Computed values

Formula	Symmetry	Theory	Remark	net magnetic moment μ [Bohr magnetons per atom]
Ge₂TeI₂	R-3m	r²SCAN+rVV10	-	0.00
Na₂TiBr₆	R-3	r²SCAN+rVV10	-	0.00
RaGe2Br6	P4/mmm	r²SCAN+rVV10	-	0.00
TaIn₅S₂	P-6m2	r2SCAN meta-GGA	-	0.00
Li3GeS2Cl	P21/m	r2SCAN meta-GGA	-	0.00
La₂NSeF	I-4m2	r2SCAN meta-GGA	-	0.00
CaMgCd₄	F-43m	DFT (PBEsol)	-	0.00
LiAu₃	Pm-3m	r2SCAN meta-GGA	-	0.00
PaAu2Cd	Fm-3m	r2SCAN meta-GGA	the magnetic order is undecided	0.00
Lu2Sc2NH4	P-3m1	DFT (PBE)	-	0.00
ScInS2	R-3m	optB86b-vdW	-	0.00
CuZnTeI	R3m	DFT (PBE)	-	0.00
KSbBr₄	P2/c	r²SCAN+rVV10	-	0.00
ScBe₂P₂	P-3m1	DFT (PBE)	-	0.00
MgZrN₂	R-3m	DFT (PBEsol)	-	0.00
PtTiO4	Cmmm	r2SCAN meta-GGA	-	0.00
KCaBO3	C2/m	r2SCAN meta-GGA	-	0.00
LiMnSb	F-43m	r²SCAN+rVV10	-	0.00
SrB2Se2S2	Cc	r2SCAN meta-GGA	-	0.00
AcScO₃	R3m	r²SCAN+rVV10	-	0.00
CsNa₂PS₄	I-42m	r²SCAN+rVV10	-	0.00
Li₂TmTl₅	P4/mmm	r2SCAN meta-GGA	4f moments left out	0.00
HgZnS₂	Pmc2₁	r²SCAN+rVV10	-	0.00
Na₂LiAlF₆	Pnma	r²SCAN+rVV10	-	0.00
AcBi₂O₄Cl	P4/mmm	r2SCAN meta-GGA	-	0.00
K2BaW2O8	R-3m	r2SCAN meta-GGA	-	0.00
Ti₆OsSb	Pm-3	r2SCAN meta-GGA	the magnetic order is undecided	0.06
Dy₂NiAs₂	R-3m	r2SCAN meta-GGA	4f moments left out	0.00
SrAg₂PbSe₄	I222	r²SCAN+rVV10	-	0.00
KBi	Pmma	vdW-DF-cx	-	0.00
ThB4	P4/mbm	r2SCAN meta-GGA	-	0.00
CaSnP₂Se₆	P1	r2SCAN meta-GGA	-	0.00